[RPBE] substitutional S on Si sites at the (011) twin boundary in C54 TiSi2, 0.88 solute atoms per nm², with a the shortest axis and c the longest (remark: not checked against measurements; the solute's site lies off the boundary plane): segregation energy at the most favourable site relative to the corresponding bulk TiSi2 site, negative if bound = 0.04 eV